Calculated properties

tetragonal BiOI / rVV10 / Hill shear modulus 20.37 GPa / Young's modulus E in the Hill approximation 51.57 GPa / elastic stiffness c11 98.37 GPa / elastic stiffness c12 41.72 GPa / elastic stiffness c13 19.11 GPa
Ba2LaTaO6 [R-3] / GW (G0W0 from PBE) / calculated smallest direct gap 5.180 eV
CuSnSb2 [I-42d], at p = 1.5 GPa / GGA-PBEsol / cell volume per atom 28 A^3/atom
TiTaCo3Ag [R3m] / HSE06 hybrid DFT / magnetization M 1.1 μ_B/atom
Hf3VRh4 [I4/mmm] / GGA-PBEsol (remark: doubtful) / electronic density of states near the Fermi level (within about 0.2 eV) 0.915 states/eV per atom / largest on-site spin moment 1.971 μB
K2Ba2SbBi [P4mm] / HSE06 hybrid DFT / volumetric mass density 3.715 g cm⁻³ / average nearest-neighbor distance 3.462 angstrom / unit-cell parameter a 5.947 angstrom / c 8.639 angstrom / mean Ba-site bond distance (CN = 4) 3.494 angstrom
Cr8Ru [I4/mmm] / r2SCAN meta-GGA / unit-cell parameter a 8.549 angstrom / c 2.845 angstrom / volumetric mass density 8.258 g cm⁻³ / average nearest-neighbor distance 2.411 angstrom
ZrRhAu [I4mm] / GGA-PBEsol / calculated band-gap energy 0.0 eV
In4BiTe3 [I4/mmm] / HISS / electronic density of states near the Fermi level (within about 0.2 eV) 0.320 states/eV per atom
La2NiAuGe4 [Amm2] / SevenNet-0 (machine-learned potential) / cell volume per atom 21 A^3/atom
CoNiSi [Pnma], at p = 10 GPa / GGA-PBEsol / cell volume per atom 10 A^3/atom
Al2In2SbTe3 [Imm2] / GGA-PBEsol / unit-cell parameter a 5.937 angstrom / unit-cell edge length b 5.991 angstrom / c 11.86 angstrom / volumetric mass density 6.203 g cm⁻³ / average nearest-neighbor distance 2.866 angstrom